Computed values

Task: estimate the DFT-r2SCAN result for an isolated Cu solute atom in Ti3Sb [Pm-3n] (remark: it replaces Sb).
Answer: dissolution enthalpy under solute-saturated conditions 0.65 eV, misfit volume ΔV -5.3 Å³ per solute atom and impurity moment μ_imp 0.1 μ_B

Q: What does r²SCAN+rVV10 give for the (001) surface of PbSnTe2 [P4/mmm] (terminated by SnTe over PbTe, from the bulk band edges)?
A: The E_vac − E_CBM is 4.0 eV.

Task: estimate the DFT-r2SCAN result for the (100) surface of Sr3Ga4O9 [P-1] (terminated by O over Sr, from the bulk band edges).
Answer: E_vac − E_CBM 2.0 eV

Q: What does r²SCAN+rVV10 give for ordered GeSe0.75S0.25 [P-1]?
A: The E_form is -0.2 eV per atom.

Q: What does r²SCAN+rVV10 give for the (021) surface of Nb2PS10 [P21212] (terminated by P over S, S and 8 S)?
A: The isotropic surface stress f (tensile positive) is 0.1 N/m.

Q: What does DFT-r2SCAN give for the (0001) surface of SnV2O6 [P-31m] (terminated by a half layer of Sn over 3 O)?
A: The isotropic surface stress f (tensile positive) is -1.9 N/m.

Task: estimate the DFT-HSE06 result for the (100) surface of Sr3AlAs3 [Cmce] (ending in 2 Sr over 2 As, from the bulk band edges).
Answer: ionisation energy 3.7 eV

Q: What does DFT-r2SCAN give for the (010) surface of CsCO2N6 [P21/c] (terminated by O over CsN)?
A: The change in distance of the outermost O atoms from the slab midplane on relaxation is 0.05 Å.

Q: What does DFT-r2SCAN give for the (100) surface of HfCoSi [Pnma] (terminated by a half layer of Hf over Co)?
A: The surface formation energy is 2.5 J m-2.

Q: What does r²SCAN+rVV10 give for the (10-10) surface of Sc2BiSb [P63/mmc] (ending in Bi (out of Sc2Bi) over 2 Sc (out of Sc2Bi) and 2 Sb)?
A: The work function is 4.4 eV.

Q: What does r²SCAN+rVV10 with HSE06 band edges give for Mg vacancy in MgCd3Te4 [P-43m] (in the growth that favours it most) (remark: further charges may be stable)?
A: The formation energy at the VBM for charge state +4 is 2.22 eV, the formation energy at the VBM for charge state +3 is 1.68 eV, the formation energy at the VBM for charge state +2 is 1.59 eV, the formation energy at the VBM for charge state 0 is 2.13 eV, the formation energy at the VBM for charge state -1 is 2.37 eV and the formation energy at the VBM for charge state -2 is 3.25 eV.

Task: estimate the DFT-HSE06 result for Vac_Be in BeZnSi2P4 [I-4] (remark: further charges may be stable).
Answer: ε(0/2+) − Ev 0.40 eV and Ec − ε(0/2+) 1.57 eV

Q: What does DFT-HSE06 give for a vacancy of O next to a vacancy of Ti in rutile TiO2 [P42/mnm] (remark: sensitive to the host's soft mode)?
A: The pair binding energy (Fermi energy at mid-gap, > 0 is attractive) is 0.98 eV and the pair binding energy (Fermi level at the host's own trapped electron's level, > 0 is attractive) is 0.60 eV.

Q: What does r²SCAN with HSE06 band edges give for Li_Zn in ZnSc2O4 [Fd-3m]?
A: The ZPL energy for electron capture by the 0 charge state is 4.44 eV, the dFC (electron capture, initial charge state 0) is 1.02 eV, the average phonon energy for electron capture in charge state 0 is 60 meV, the Huang–Rhys factor S (lower bound, electron capture, q = 0) is 17.0, the classical electron capture barrier for charge state 0 is 2.88 eV and the peak photon energy emitted if electron capture by the 0 charge state is radiative is 3.42 eV.

Task: estimate the r²SCAN with HSE06 band edges result for Co_Hf in Ca6HfO8 [Fm-3m] (remark: further charges may be stable).
Answer: ε(2-/-) − Ev 3.73 eV, Ec − ε(2-/-) 2.12 eV, ε(3-/2-) − Ev 5.45 eV and Ec − ε(3-/2-) 0.40 eV

Q: What does DFT-r2SCAN give for the (10-11) surface of Ba3CaRuO6 [R-3c] (ending in O over BaCa and, on the other side, ending in Ba over O)?
A: The mean surface energy γ is 1.01 J m-2 and the half the trace of the mean surface stress tensor (tensile positive) is 0.6 N/m.

Q: What does DFT-r2SCAN give for the (10-10) surface of silver subfluoride (Ag2F) [P-3m1] (ending in half a plane of F over Ag)?
A: The work function is 5.0 eV.

Q: What does r²SCAN+rVV10 give for the (0001) surface of SrBi2Se4 [R-3m] (terminated by Se over Bi, from the bulk band edges)?
A: The ionisation energy is 5.9 eV.

Q: What does r²SCAN+rVV10 with HSE06 band edges give for Cl_O in Ba4O3 [P-43m]?
A: The ε(-/0) − Ev is 0.29 eV and the Ec − ε(-/0) is 0.17 eV.

Q: What does DFT-r2SCAN give for La on Hf's site next to Y on Hf's site in HfSiO4 [I41/amd]?
A: The ε(-/0) − Ev is 0.10 eV and the ε(2-/-) − Ev is 0.49 eV.

Q: What does r²SCAN with HSE06 band edges give for Cd_i in ordered Mg0.5Cd0.5O [R-3m] (in the growth that favours it most) (remark: further charges may be stable)?
A: The formation energy with the Fermi level at midgap is 4.82 eV.

Task: estimate the DFT-HSE06 result for Vac_Bi in Aurivillius-phase strontium bismuth tantalate [Cmc21] (remark: further charges may be stable).
Answer: ε(2+/3+) − Ev 0.02 eV, Ec − ε(2+/3+) 3.75 eV, ε(+/2+) − Ev 1.05 eV, Ec − ε(+/2+) 2.72 eV, ε(3-/+) − Ev 1.49 eV and Ec − ε(3-/+) 2.28 eV

Q: What does DFT-r2SCAN give for the (101) surface of vysotskite (palladium sulfide) [P42/m] (terminated by Pd over 2 S, from the bulk band edges)?
A: The E_vac − E_CBM is 5.5 eV.

Task: estimate the DFT-r2SCAN result for the (010) surface of IrIn2 [Fddd] (terminated by a half layer of Ir2In2 over In).
Answer: work function 4.3 eV